DFT results

Formula & Space group & System & Method & Result \\
\hline
CuInSn6 & R-3 & [1-100] axis strained by -3.6%, remaining dimensions unchanged & HSE06 & mean density of states in a window of roughly ±0.2 eV centred on EF 0.477 states/eV per atom; axial stress under uniaxial loading (tensile positive) -2.852 GPa \\
Au2Si & Fm-3m & - & r²SCAN & mean density of states in a window of roughly ±0.2 eV centred on EF 0.345 states/eV per atom; average electron speed at the Fermi level 12.20 10⁵ m/s; Hill shear modulus 31.53 GPa; Hill-averaged Young's modulus 87.67 GPa; C11 175.1 GPa; C12 111.8 GPa \\
ScAlGe & Cmcm & - & r2SCAN+rVV10 & mean density of states in a window of roughly ±0.2 eV centred on EF 0.281 states/eV per atom \\
RePd5 & Cmmm & -2.4% isotropic strain within the (001) plane & r²SCAN & mean density of states in a window of roughly ±0.2 eV centred on EF 0.921 states/eV per atom; E(ε) − E(0) 16.76 meV atom⁻¹; avg. in-plane stress (+ = tension) -7.795 GPa \\
Sn2ZrS4Te2 & P-3m1 & ε_[11-20] = -2.25%, uniaxial & HSE06 & mean density of states in a window of roughly ±0.2 eV centred on EF 0.188 states/eV per atom \\
Sr2IrGe & R3m & - & optB88-vdW & mean density of states in a window of roughly ±0.2 eV centred on EF 0.912 states/eV per atom \\
LuPd4 & I4/m & - & r²SCAN & mean density of states in a window of roughly ±0.2 eV centred on EF 0.405 states/eV per atom; Hill shear modulus 46.73 GPa; Hill-averaged Young's modulus 127.0 GPa; C11 213.7 GPa; C12 112.6 GPa; C13 128.3 GPa \\
La3B2C2As2 & C2/m & - & AM05 & mean density of states in a window of roughly ±0.2 eV centred on EF 0.290 states/eV per atom \\
Fe3Al2Ge & P-3m1 & - & LDA & mean density of states in a window of roughly ±0.2 eV centred on EF 0.955 states/eV per atom; spin polarization P close to the Fermi level -27.16 %; Hill shear modulus 124.8 GPa; Hill-averaged Young's modulus 314.2 GPa; C11 403.8 GPa; C12 137.6 GPa \\
Ta4Mo3 & C2/m & +0.5% isotropic strain within the (001) plane & r²SCAN & mean density of states in a window of roughly ±0.2 eV centred on EF 0.690 states/eV per atom; E(ε) − E(0) 0.900 meV atom⁻¹; avg. in-plane stress (+ = tension) 1.850 GPa \\
NiRu & Pm-3m & with the lattice vectors of NiFe & r²SCAN & mean density of states in a window of roughly ±0.2 eV centred on EF 0.984 states/eV per atom; average electron speed at the Fermi level 4.952 10⁵ m/s; maximum spin magnetic moment on a single atom 0.000 Bohr magnetons \\
In3GaBSb5 & R3m & - & v2-sregTM & mean density of states in a window of roughly ±0.2 eV centred on EF 0.073 states/eV per atom \\